Within r²SCAN, Zr₃SeS₅ (P31m) is found to have an electronic permittivity of 8.49.

ytterbium magnesium vanadium oxide (YbMg₈V₃O₁₂) (P-3m1) was studied in r²SCAN+U, where its volume equals 10 Å³ per atom.

TbMoN3 (I41) was studied in r²SCAN, where its shear modulus equals 70 GPa and its Young's modulus equals 182 GPa.

Ag3PSe4 (I-42m) was studied in r²SCAN+rVV10, where its density equals 5.64 g/cm³, its energy above competing phases equals 41 meV/atom and its cohesive energy equals 3.09 eV/atom.

Ti₂Nb₃W₅Si₈N₂₂ (P3m1) was studied in r²SCAN, from the optical spectrum, where its plasma energy of the free electrons equals 3.22 eV.

tantalum oxide (Ta₃O) (R-3c) was studied in r²SCAN, with independent particles, where its film's extinction coefficient k at 248 nm equals 2.60 and its film's refractive index n at 248 nm equals 2.10.

technetium nitride (Tc₃N) (P-3m1) was studied in r²SCAN, where its volume equals 12 Å³ per atom.

Within a learned potential, harmonic, on a structure that the potential relaxed and DFT didn't, Pr₃HfAs₂F₇ (P-3) is found to have a lowest optical phonon at Γ (negative if imaginary) by a learned potential of 27 cm⁻¹, a highest phonon at Γ without the LO shift by a learned potential of 472 cm⁻¹, a lowest phonon among the waves that double the cell (negative if imaginary) by a learned potential of 14 cm⁻¹, a most imaginary phonon (negative, or 0 if there is none) by a learned potential of 0 cm⁻¹, a top of the phonon spectrum by a learned potential of 477 cm⁻¹ and a mean phonon frequency by a learned potential of 221 cm⁻¹.

Within HSE06+D3, yttrium gallium telluride (YGaTe₂) (R-3m) is found to have a net magnetic moment of 0.0 μB per atom.

ZnAlSiAsTe₃ (Cm) was studied in HSE, where its volume equals 28 Å³ per atom.

Within HSE, calcium lead tin telluride (CaPb₂SnTe₄) (R-3m) is found to have a volume of 34 Å³ per atom.

Within r²SCAN+rVV10, In4GeS8 (F-43m) is found to have a density of 4.48 g/cm³, an energy above competing phases of 114 meV/atom, a cohesive energy of 3.59 eV/atom and a states at Fermi level of 0.12 per eV per atom.

Within linear response in r²SCAN, titanium niobium oxide (Ti₂Nb₄O) (C2/m) (spin-orbit: if heavy) is found to have an electron-phonon coupling λ of 1.02.

Within r²SCAN, intermetallic ZnAl (I4₁md) is found to have a density of 4.71 g/cm³, an energy above competing phases of 78 meV/atom, a cohesive energy of 2.45 eV/atom and a states at Fermi level of 0.27 per eV per atom.

Within r²SCAN+U, FeAl₂(PO₄)₃ (R-3c) is found to have a density of 3.30 g/cm³.

CoGe (Pnma) was studied in r²SCAN, where its density equals 8.36 g/cm³, its energy above competing phases equals -84 meV/atom and its cohesive energy equals 4.39 eV/atom. In the lab, CoGe (Ni3Sn4 type, C2/m) shows a density of 8.24 g/cm³ (pycnometric).